First-principles data

Compound & Symmetry & System & Theory & Remark & Isotropic ⁶⁹Ga hyperfine coupling a [MHz] & Axial ⁶⁹Ga hyperfine coupling b (A∥ = a + 2b) [MHz] \\
\hline
wurtzite GaN & P63mc & interstitial Fe, charge +1, spin 3/2, about C3v symmetry, nucleus: Ga with 4 N at 1.92 to 2.01 Å and 1 Fe at 2.53 Å, 2.53 Å from the atom with the most spin, mean of 3 alike & HSE06 & the isotropic part lacks core polarization & -2.94 & -0.62 \\
monoclinic gallium(III) oxide & - & nitrogen in an interstitial position, charge 0, spin 1/2, about C1 symmetry, nucleus: Ga with 6 O at 1.90 to 2.07 Å, 2.72 Å from the atom with the most spin & r²SCAN on HSE06 geometries & the isotropic part lacks core polarization; in a test radical the isotropic part was over 25% off the all-electron value & 143 & 7.31 \\
IGZO (InGaZnO$_{4}$) & P2/m, no. 10 & fluorine–silicon defect pair (F$_{i}$–Si$_{Ga}$), Ga and Zn ordered in rows, charge +1, spin 1/2, about C1 symmetry, nucleus: Ga with 4 O at 1.82 to 1.86 Å, 1.82 Å from the atom with the most spin & PBEsol on HSE06 geometries & a lower, rearranged state exists; the isotropic part lacks core polarization & -60.0 & -1.14 \\